Computed values

1. B5N4P (space group I-4): r²SCAN (remark: without LO-TO splitting) highest-frequency Γ mode without LO–TO splitting 1075 cm⁻¹
2. PdSn2 (space group Fm-3m), ε_[001] = -1.5%, uniaxial: PBEsol (remark: without LO-TO splitting) highest-frequency Γ mode without LO–TO splitting 144 cm⁻¹
3. WAlO4 (space group C2/m), [100], [010] shear strain component = +3%: PBEsol (remark: without LO-TO splitting) highest-frequency Γ mode without LO–TO splitting 874 cm⁻¹
4. Ag2Te (space group P212121): PET-OMAD-S (machine-learned potential) (remark: without LO-TO splitting) highest-frequency Γ mode without LO–TO splitting 168 cm⁻¹
5. ordered Sn0.125Si0.375Ge0.5 (space group P3m1), at a pressure of 0.5 GPa: CHGNet 0.3.0 (machine-learned potential) (remark: without LO-TO splitting) highest-frequency Γ mode without LO–TO splitting 302 cm⁻¹
6. Pt3Ga (space group Pm-3m), at the lattice parameters of Pt3Sn: HISS (remark: without LO-TO splitting) highest-frequency Γ mode without LO–TO splitting 165 cm⁻¹
7. Rb3ClBr2 (space group P-3m1): vdW-DF3-opt2 (remark: without LO-TO splitting) highest-frequency Γ mode without LO–TO splitting 140 cm⁻¹
8. ordered Sn0.5Ge0.4Si0.1 (space group Imm2): PET-MAD-S 1.6 (machine-learned potential) (remark: without LO-TO splitting) highest-frequency Γ mode without LO–TO splitting 335 cm⁻¹
9. NiRhF6 (space group R-3): r²SCAN (remark: without LO-TO splitting) highest-frequency Γ mode without LO–TO splitting 566 cm⁻¹
10. AlB4N5 (space group I-4), at 6 GPa: r²SCAN (remark: without LO-TO splitting) highest-frequency Γ mode without LO–TO splitting 1066 cm⁻¹
11. Sc3SeS2 (space group Immm): r²SCAN (remark: without LO-TO splitting) highest-frequency Γ mode without LO–TO splitting 326 cm⁻¹
12. Cu2CdSnSe3Te (space group Cm), under biaxial strain of -1% in the (010) plane: PBEsol (remark: without LO-TO splitting) highest-frequency Γ mode without LO–TO splitting 220 cm⁻¹